First-principles data

compound & space group & system & theory & remark & result \\
\hline
Ba$_2$V$_2$O$_7$ & C2/m, monoclinic & yttrium replacing barium, 25% Y substitution & r2SCAN & - & net spin moment of the cell 1 μB; largest spin moment on one atom 0.229 μB \\
YTlP$_2$Se$_6$ & P2$_1$, monoclinic & chlorine replacing selenium (site 6 of 6), 8.33% Cl substitution & HSE06 & - & calculated widest gap near the Fermi level 1.654 eV; calculated gap between filled and empty levels 0.000 eV \\
CuAuAgIn2Sn & Pmm2 & - & PBEsol & - & density of states within about 0.4 eV of the Fermi level 0.347 states/eV per atom; energy of mixing from Au2AgIn2Sn and Cu2AgIn2Sn in the P-4m2 structure 4.422 meV/atom \\
Ca$_2$Pt$_4$ZnSi$_3$ & P$\bar{4}$m2, tetragonal & neutral missing platinum atom (site 2 of 3), 40 atoms per supercell & HSE03 & - & density of states within about 0.4 eV of the Fermi level 0.416 states/eV per atom \\
Cr$_2$GaC MAX phase & - & lead replacing gallium, 1 of 8 replaced & r2SCAN & doubtful & density of states within about 0.4 eV of the Fermi level 0.540 states/eV per atom; spin polarisation near the Fermi level 18.62 %; net spin moment of the cell 21.81 μB \\
VSn$_3$S$_6$Se$_2$ & Cm, monoclinic & neutral copper interstitial, 24 atoms per supercell & r²SCAN+D3(BJ)-ATM & - & net spin moment of the cell 3 μB; largest spin moment on one atom 1.572 μB \\
Nb3ReSe8 & Cm & sheet, 1 layer & r2SCAN & - & largest spin moment on one atom 0.644 μB \\
MgInF$_5$ & C2/c, monoclinic & neutral missing fluorine atom (site 1 of 3), 28 atoms per supercell & TASK & doubtful: differences from other cells or methods may come from unequal k-meshes, smearings or other settings & largest spin moment on one atom 0.391 μB \\